r²SCAN ΔSCF on r²SCAN+rVV10 geometries gives a Hf atom (in Cl2Hf; bonded to 2 Cl, and to 3 O of the surface) of the adsorbed product of the step O-H* + O-HfCl3* → (O)2HfCl2* + HCl (earlier: HfCl4 binds at O-H and loses Cl as HCl) on (0001)-oriented α-Al2O3 with its surface hydroxylated to 15.3 bridging OH per nm² (surface coverage 0.73 nm⁻²) (remark: its lab check passed, but had no case like this; its calibration, in a metal, may not carry over; the product may have lower forms; less sure for a transition metal in a compound) a core-level Hf 4f7/2 binding energy (from the vacuum level of the adsorbate-free surface, calibrated to one measured line) of 20.70 eV.

r²SCAN with semicore states gives an In atom (bonded to 6 O at 2.03 to 2.35 Å) in amorphous ternary oxide containing indium and zinc in a mole ratio of 5 to 1 (no defects, quench #6) (remark: such values missed their lab check, which had only other elements; a learned potential made the glass) a quadrupole coupling C_Q of ¹¹⁵In of -260 MHz.

RPBE//r²SCAN+rVV10 gives the removal of one surface atom as RuI(g) on initially bare RuAl(110), after adsorbing 12.0 I per nm² (1.00 nm² cell) (remark: not checked against measurements; a rebuilt layer, which a real surface needn't reach; an upper bound; r2SCAN+rVV10's magnetism here may be an artefact) a removal energy (at the easiest site found, with any ligands taken from the surface) of 3.82 eV.

DFT-PBEsol predicts that wz-ZnO with a cation-site Cd concentration of 8.33% ((0001) film, equibiaxial strain -3%, one SQS realization, cell contents Zn44Cd4O48) (remark: not checked against measurements) has a lattice constant a of 3.162 Å and a lattice constant c of 5.413 Å.